Calculated properties

At the r2SCAN+rVV10 level, tetragonal (P42/nmc) HfO2 with In on 18.8% of the cation sites and compensating vacancies on 4.69% of the O sites (stress-free, one quasi-random Hf26In6O61 cell) (remark: the tetragonal cell is distorted, and is tetragonal only on average) shows a density of 9.890 g/cm³ and an effective polar phonon frequency of 277 cm^-1.
According to RPBE//rev-vdW-DF2, the reaction CH3CH2CH3* → CH3CHCH3* + H* on N/Ti-terminated TiN(100) has an energy of the activated complex relative to the reactant in the gas phase of 2.01 eV.
At the PBEsol ΔSCF on r2SCAN+rVV10 geometries level, a C atom (in C10H9Ru; bonded to H, 2 C and Ru; one of 7 alike) of the adsorbed product of the step RuCp2 → C10H9Ru* + H* (RuCp2 dissociates at a C-H bond of a ring) on bare (0001)-oriented ruthenium surface (surface coverage 0.99 nm⁻²) (remark: its lab check passed, but had no case like this; the product may have lower forms; the hole is probably overscreened in this small cell; a charge-transfer final state, so the main line may lie higher) shows a C 1s core-level binding energy (CLBE, Fermi-level reference, aligned to one measured peak) of 284.92 eV.
At the PBE0-D3(BJ)//ωB97X-D3(BJ) level, the gas-phase dissociative ionization e⁻ + IrHF → IrH + F⁺ + 2 e⁻ (remark: not checked against measurements; a ground state's spin is unsure) shows a reaction threshold energy from thermochemistry at 0 K of 21.27 eV.
At the r2SCAN level, aluminum and silicon co-doped monoclinic HfO2 (P21/c) on 6.25% and 3.12% of cation sites respectively, with 1.56% of O sites vacant for charge compensation (stress-free, Hf29Al2SiO63 SQS supercell, one configuration) (remark: not checked against measurements) shows an average high-frequency dielectric constant ε∞ of 4.39.
According to transition-state theory on rev-vdW-DF2//r2SCAN+rVV10, tetrakis(ethylmethylamido)hafnium adsorbed on amorphous Si2N2O with 1.7 NH2, 3.4 OH and 3.4 NH per nm² (1.18 nm² cell, gas at 10 Pa) (remark: not checked against measurements; crowded by its periodic images; one patch of a glass that a learned potential made; the slab has a lower form) has a base-10 logarithm of the equilibrium fractional coverage of the intact adsorbate at 250 °C, without reactions of -8.4.
At the harmonic transition-state theory on r2SCAN+rVV10//rev-vdW-DF2 level, splitting of an adsorbed CO species into atomic C and atomic O, both adsorbed on Rh(211) (remark: the same calculation in rev-vdW-DF2 missed its lab check on barriers; the slab's lower magnetic state isn't used) shows a log10 of the forward rate coefficient in s⁻¹ at 200 °C of -5.5, a log10 of the forward rate coefficient in s⁻¹ at 300 °C of -2.5, a log10 of the forward rate coefficient in s⁻¹ at 400 °C of -0.4, a log10 of the reverse rate constant in s⁻¹ at 300 °C, per site at unit coverages of 1.0 and a common logarithm of the reaction probability per molecule striking the surface from the gas at 300 °C of 0.0.
At the HSE06 on r2SCAN geometries level, a Zn atom (bonded to 4 O; to 5 O without the defect; 3.36 Å from the defect) at interstitial H (charge -1; as H on metal; nearest metals Ga at 1.6 Å, Ga at 2.4 Å, Ga at 2.7 Å, Ga at 2.8 Å and Zn at 3.4 Å) in a-In–Ga–Zn–O with cation ratio In:Ga:Zn = 1:2:1 (remark: such values missed their lab check; a learned potential made the glass; usually not the lowest form at this charge) shows a ⁶⁷Zn NQCC (C_Q) of -28.9 MHz.
According to ωB97M-V//ωB97X-D3(BJ), Cl⁻ formation from gas-phase PH2Cl⁻ by neutral loss of PH2 (remark: not checked against measurements) has a fragmentation energy at 0 K of 0.41 eV.
According to LDA, Gd-substituted wurtzite AlN (33.3% cation-site substitution) (ε = +3% (biaxial), (0001) film, Al32Gd16N48 SQS supercell, collective wurtzite-to-wurtzite inversion via the layered-hexagonal geometry) has a Ps along c (ΔP/2) of 91.4 μC/cm2.
At the ωB97M-V without VV10//ωB97X-D3(BJ) level, gaseous GeCl(NMe2)2 (name: chlorobis(dimethylamido)germanium) shows an electric dipole moment of 2.60 D.
According to BEEF-vdW on rescaled rev-vdW-DF2 geometries, O in place of one Si atom 2.7 Å below the Si-terminated hexagonal MoSi2(10-11) surface (O moves off-site on relaxation) (remark: the same calculation in rev-vdW-DF2 missed its lab check on pure metals; metastable, as the impurity lies lower away from the site) has a reaction energy for substituting O for Si, consuming H2O(g) and releasing H2(g) and Si(s) of 2.39 eV and a segregation energy relative to the equivalent site 4.5 Å below the surface (negative if this site is favored) of -0.83 eV.
According to ωB97M-V//ωB97X-D3(BJ), the gas-phase dissociation IrCp(CO)(NMe3)⁺ → IrCp(CO)⁺ + NMe3 (remark: not checked against measurements) has a fragmentation energy at 0 K of 2.74 eV.
According to r2SCAN, an In atom (bonded to 4 O; to 5 O without the defect; 3.42 Å from the defect) at interstitial H (charge +1; as a hydroxyl; nearest metals Ga at 2.3 Å, Ga at 2.5 Å, In at 2.7 Å, In at 3.1 Å and In at 3.3 Å) in indium gallium oxide (amorphous, 2 In per 1 Ga) (remark: not checked against measurements; a learned potential made the glass; includes a lasting rearrangement of the glass; without the cell's charged background, about 0.2 eV higher per unit of positive charge; with the core hole its sign may differ) has an initial-state In 1s core-level shift (CLS) from the mean In binding energy in the defect-free film of 0.68 eV and an initial-state In 1s core-level binding energy shift relative to the same atom in the defect-free structure of 0.04 eV.
At the r2SCAN+rVV10 level, AlCl3 on hydroxylated anatase TiO2(001) with 4.7 terminal OH per nm² (adsorbed without dissociation, 0.78/nm²) (remark: not checked against measurements; the real surface's reconstruction is left out) shows an E_ads (vs. ½ Al2Cl6) of -1.51 eV.
At the r2SCAN-D4//PBE0-D3(BJ) level, the gas-phase reaction Pt(CO)3(NH3) → Pt(CO)3 + NH3 (remark: not checked against measurements) shows a bond dissociation enthalpy (BDE) at 298 K of 25.5 kJ/mol.
According to RPBE//rev-vdW-DF2, the reaction Ru(tmm)(CO)3* → Ru(CO)3* + tmm* on Ru/Si-terminated CsCl-type RuSi(110) (tmm: trimethylenemethane) (remark: the saddle is mainly another motion than the bond's breaking) has an energy of the activated complex relative to the reactant in the gas phase of 2.67 eV.
At the r2SCAN+rVV10 level, one bismuth atom on an unsupported 1T-PtSe2 monolayer with two selenium vacancies, one on each side, at the closest possible distance (adatom binding site, substrate supercell of 46 atoms) shows an E_HOMO vs. vacuum level on the side with the atom of -5.45 eV and an E_LUMO − E_vac (atom side) of -5.14 eV.
At the transition-state theory on optB88-vdW//r2SCAN+rVV10 level, MoF6 adsorbed on a full inhibitor layer of butylphosphonic acid (bound by BuPO3H2 + OH* → PC4H10O3* + H2O; 5.4 per nm²) on amorphous Al2O3 surface with an OH density of 7.2 nm⁻² (lateral cell area: 1.11 nm²) (remark: not checked against measurements; one patch of a glass that a learned potential made; the reference layer relaxed to a lower form; the slab has a lower form; with estimated vibrations) shows a log10 k_des (k_des in s⁻¹) for desorption of the intact molecule at 250 °C of 12.0, a log10 k_des (k_des in s⁻¹) for desorption of the intact molecule at 400 °C of 12.7 and a log10 k_des (k_des in s⁻¹) for desorption of the intact molecule at 550 °C of 13.2.
According to ωB97M-V//ωB97X-D3(BJ), gaseous LuH3 (name: lutetium trihydride) has a Lu 6s character of the excess-electron orbital in the relaxed anion of 26 %, a Lu 5d character of the excess-electron orbital in the relaxed anion of 16 %, a H 1s character of the excess-electron orbital in the relaxed anion of 12 %, a fraction of the relaxed anion's excess-electron orbital outside the occupied free-atom shells of 46 % and an RMS radius of the excess-electron orbital in the relaxed anion of 2.5 Å.
According to r2SCAN, an In atom (bonded to 5 O; to 6 O without the defect; 2.06 Å from the defect) at an O vacancy holding one H (charge -1; as H on metal; the missing O was bonded to 2 In and 2 Zn; nearest metals In at 1.7 Å, Zn at 1.8 Å, In at 2.1 Å, Zn at 2.3 Å and Ga at 3.4 Å) in underdense amorphous InGaZnO4 of density 5.24 g/cm³ (remark: such values missed their lab check, which had only other elements; a learned potential made the glass; it may ionize in a larger cell; metals trap two of the electrons, and in HSE06 such forms are almost never as stable as charge +1) has a quadrupole coupling constant C_Q of ¹¹⁵In of -221 MHz and an asymmetry parameter of the nuclear quadrupole interaction of 0.72.
According to harmonic transition-state theory on r2SCAN+rVV10//rev-vdW-DF2, surface decomposition of SiHCl* to SiCl* + H* on the Si termination of TaSi2(10-12) (remark: the same calculation in rev-vdW-DF2 missed its lab check on barriers) has a log10 of the forward rate coefficient in s⁻¹ at 200 °C of 13.0, a log10 of the forward rate coefficient in s⁻¹ at 300 °C of 13.1, a log10 of the forward rate coefficient in s⁻¹ at 400 °C of 13.1 and a log10 of the reverse rate constant in s⁻¹ at 300 °C, per site at unit coverages of 10.0.
At the HSE06 on r2SCAN geometries level, an In atom (neighbours O at 2.09, 2.09, 2.13, 2.16 and 2.21 Å; nearest metal Ga at 3.11 Å; 3.81 Å from the defect) at an O vacancy (charge +1; the missing O was bonded to 4 In; nearest metals In at 2.2 Å, In at 2.3 Å, In at 2.3 Å, Ga at 3.3 Å and Ga at 3.6 Å) in indium gallium oxide (amorphous, 1 In per 2 Ga) (remark: not checked against measurements; a learned potential made the glass; it may ionize in a larger cell; this method's Ga and In couplings were 30 to 70% too small in two measured radicals; the isotropic part lacks core polarization; this form is never the stable one in HSE06) shows an a_iso(¹¹⁵In) of 120 MHz, a smallest-magnitude eigenvalue of the In-115 hyperfine matrix of 119 MHz, a principal value of A(¹¹⁵In) with the second-largest magnitude of 119 MHz and a ¹¹⁵In A-tensor principal value (largest by absolute value) of 123 MHz.
At the PBE0-D3(BJ)//ωB97X-D3(BJ) level, gaseous GeF4(OMe2) (name: (dimethyl ether)tetrafluorogermanium) (remark: not checked against measurements) shows a first vertical ionization energy of 11.55 eV, an IP_ad (cation is a complex of weakly interacting fragments) of 9.79 eV, an adiabatic electron affinity EA_ad (anion fragments into a weakly bound complex) of 1.36 eV and a negative-ion vertical detachment energy (ion made up of loosely held fragments) of 3.94 eV.